Computed values

Q: What does DFT (r2SCAN) give for Sb_Cd in Cu2CdSiS2Se2 (space group #5) (1 out of 4) (remark: doubtful: the moment doesn't fit the electron count, so bands are partly filled on this k-mesh)?
A: The cell spin magnetic moment is 0.778 μB and the largest local spin magnetic moment μ_spin is 0.258 μB.

Q: What does DFT (r2SCAN) give for neutral Vac_F in Sr2ScO3F (space group #129) (calculated in a cell of 28 atoms)?
A: The cell spin magnetic moment is 1 μB and the largest local spin magnetic moment μ_spin is 0.034 μB.

Q: What does DFT (LDA) give for neutral Mo_Se (next to 2 Mo and 1 W) in WMoS2Se2 (space group #25) (calculated in a cell of 24 atoms)?
A: The cell spin magnetic moment is 1.961 μB and the largest local spin magnetic moment μ_spin is 1.419 μB.

Task: estimate the DFT (r2SCAN) result for Co_Pt (next to 12 Pt) in Pt7Cu (space group #225) (1 out of 28) (remark: doubtful).
Answer: cell spin magnetic moment 3.883 μB

Q: What does DFT-PBEsol give for In_Mo in tetragonal BaMoO4 (1 out of 4)?
A: The cell spin magnetic moment is 3 μB and the largest local spin magnetic moment μ_spin is 0.572 μB.

Task: estimate the BEEF-vdW result for Ag_Mo in α-MoO3 (25% Ag substitution).
Answer: cell spin magnetic moment 3.082 μB and largest local spin magnetic moment μ_spin 0.888 μB

Q: What does r2SCAN+rVV10 give for As_Se (site 2 of 2) in NaCrSe2 (space group #160) (1 out of 14)?
A: The cell spin magnetic moment is 20.02 μB and the largest local spin magnetic moment μ_spin is 3.069 μB.

Task: estimate the MS0 result for neutral Al_Se in AlSeO4F (space group #2) (calculated in a cell of 28 atoms).
Answer: cell spin magnetic moment 3 μB and largest local spin magnetic moment μ_spin 0.645 μB

Q: What does vdW-DF2 give for neutral Ca_i in Ba2Ca2PBiO (space group #107) (calculated in a cell of 35 atoms) (remark: doubtful: the moment doesn't fit the electron count, so bands are partly filled on this k-mesh)?
A: The cell spin magnetic moment is 1.499 μB and the largest local spin magnetic moment μ_spin is 0.054 μB.

Q: What does HISS give for Sb_Se (4-fold site) in Np2Se5 (space group #137) (5% Sb substitution)?
A: The cell spin magnetic moment is 27 μB and the largest local spin magnetic moment μ_spin is 3.564 μB.

Task: estimate the r2SCAN+rVV10 result for Sb_Se (site 2 of 3) in alpha-As2Se3 (1 out of 24).
Answer: cell spin magnetic moment 1 μB and largest local spin magnetic moment μ_spin 0.337 μB

Task: estimate the DFT (r2SCAN) result for neutral In_P (site 5 of 6) in In2Ga2P3As (space group #156) (calculated in a cell of 48 atoms) (remark: doubtful).
Answer: cell spin magnetic moment 0.218 μB and largest local spin magnetic moment μ_spin 0.029 μB

Task: estimate the WC result for Sc_Zn in zinc-blende ZnTe (1 out of 16).
Answer: cell spin magnetic moment 0.926 μB and largest local spin magnetic moment μ_spin 0.479 μB

Q: What does PBEsol+SOC give for neutral Vac_P (site 1 of 5) in B6P5As (space group #8) (calculated in a cell of 24 atoms)?
A: The cell spin magnetic moment is 0.999 μB, the largest local spin magnetic moment μ_spin is 0.299 μB and the magnitude of the largest atomic orbital magnetic moment is 0.000 μB.

Q: What does DFT (r2SCAN) give for S substituting for N (site 2 of 2) in In6N2P3As (space group P3m1) (1 in 8) (remark: doubtful: the moment doesn't fit the electron count, so bands are partly filled on this k-mesh)?
A: The cell spin magnetic moment is 0.776 μB and the largest local spin magnetic moment μ_spin is 0.058 μB.

Task: estimate the r2SCAN+rVV10 result for Pt_Cu in SrCu2O4 (space group #88) (1 out of 8).
Answer: cell spin magnetic moment 1 μB and largest local spin magnetic moment μ_spin 0.417 μB

Task: estimate the HSEsol result for Nb_Hf (site 1 of 2) in Hf2ZrVSe8 (space group #10) (1 out of 4).
Answer: cell spin magnetic moment 3.005 μB and largest local spin magnetic moment μ_spin 1.780 μB

Task: estimate the r2SCAN+D3(BJ) result for neutral Vac_Na (site 2 of 2) in Na3InCl6 (space group #163) (calculated in a cell of 40 atoms).
Answer: cell spin magnetic moment 1 μB and largest local spin magnetic moment μ_spin 0.083 μB

Task: estimate the DFT-PBEsol result for a neutral As interstitial in Al7NAs6 (space group R3) (42-atom cell) (remark: doubtful).
Answer: cell spin magnetic moment 0.500 μB and largest local spin magnetic moment μ_spin 0.049 μB

Task: estimate the SOGGA result for Ru_Ti in ordered TiCl1.5I1.5 (space group #38) (1 out of 8) (remark: doubtful: the moment doesn't fit the electron count, so bands are partly filled on this k-mesh).
Answer: cell spin magnetic moment 2.499 μB and largest local spin magnetic moment μ_spin 0.869 μB

Q: What does DFT-PBEsol give for Bi_Ge in BeCdGeO4 (space group #82) (1 out of 5)?
A: The cell spin magnetic moment is 0.925 μB and the largest local spin magnetic moment μ_spin is 0.148 μB.

Task: estimate the TM result for Er_Lu in zircon-type LuVO4 (space group #141) (1 out of 6).
Answer: cell spin magnetic moment 3 μB and largest local spin magnetic moment μ_spin 2.913 μB

Q: What does r2SCAN+D4 give for Tl_Cd (site 4 of 4) in Cd4Zn4SSe7 (space group #6) (1 out of 8) (remark: doubtful)?
A: The cell spin magnetic moment is 0.333 μB and the largest local spin magnetic moment μ_spin is 0.067 μB.

Q: What does r2SCAN+rVV10 give for Hg_Cu in 2H delafossite YCuO2 (1 out of 8)?
A: The cell spin magnetic moment is 1 μB and the largest local spin magnetic moment μ_spin is 0.197 μB.